DFT results

[r2SCAN] amorphous InGaZnO4 (cooled at 270 K/ps), O atom (bonded to 1 In, 1 Ga and 2 Zn; 3.49 Å from the defect) at interstitial H (charge -1; as a hydroxyl; nearest metals Ga at 2.5 Å, In at 2.7 Å, Zn at 3.0 Å, In at 3.4 Å and In at 3.5 Å) (remark: not checked against measurements; a learned potential made the glass; it may ionize in a larger cell; metals trap two of the electrons, and in HSE06 such forms are almost never as stable as charge +1; without the cell's charged background, about 0.2 eV higher per unit of positive charge; with the core hole its sign may differ): O 1s BE shift (initial state only) vs. mean O BE of the defect-free film = 0.35 eV, initial-state O 1s core-level shift (CLS) from the same atom's binding energy in the pristine structure = 0.14 eV